Computed values

Within BEEF-vdW, LiIBr2 (P63/mmc) is found to have a volume of 32.9 Å³ per atom.